{"formula": "amorphous SiO2 with 4.1 OH per nm²", "case": "C atom (in a molecule with no bond to the surface; bonded to H, O and 2 C) of intact adsorbed iPrOH, coverage 0.69 per nm²", "xc": "r2SCAN on r2SCAN+rVV10 geometries", "remark": "one small patch, and a learned potential made the glass; the surface is metastable, as it has a lower form", "atoms-in-molecules (AIM) charge on C in the ground state [e]": 0.51, "final-state partial charge on C from Bader analysis, including the charge of the core hole [e]": -0.58, "gain in QTAIM electron population of the adsorbate due to the core hole (exaggerates the charge transfer)": 0.07}